Computed values

Task: estimate the GGA-PBEsol result for AgNa$_{2}$N [P4/mmm].
Answer: volume 23 Å³ per atom

Q: What does vdW-DF2 give for VW2NbS8 [P3m1] (+1.5% biaxial strain in the (0001) plane) (remark: doubtful: the average over energy may be far from the value at the Fermi level itself, and can even change the other way)?
A: The density of states within about 0.4 eV of the Fermi level is 0.301 states/eV per atom and the spin polarisation near the Fermi level is -14.80 %.

Task: estimate the GGA-PBEsol result for In$_{4}$PbI$_{6}$ [Pbam].
Answer: volume 37 Å³ per atom

Q: What does GGA-PBEsol give for In$_{3}$AlB$_{2}$N$_{6}$ [Cm]?
A: The mean electron effective mass is 0.21 electron masses.

Task: estimate the MACE-MPA-0 (machine-learned potential) result for MnCoPd [I4mm] (remark: doubtful: it relaxed to a cell whose proportions differ from the given one's by over 8%).
Answer: volume 13 Å³ per atom

Q: What does GGA-PBEsol give for Si3C [P-4m2]?
A: The density of states within about 0.2 eV of the Fermi level is 0.155 states/eV per atom and the mean Fermi velocity is 4.147 10⁵ m/s.

Task: estimate the PET-OMAD-S (machine-learned potential) result for RbN$_{3}$ [P4/mmm].
Answer: bulk modulus 20 GPa
Measurements on RbN3 (I4/mcm) find a bulk modulus of 24 GPa.

Q: What does PET-OMat-S (machine-learned potential) give for pyrite-type CdS$_{2}$ (uniaxial strain ε = +2% along [111])?
A: The volume is 22 Å³ per atom.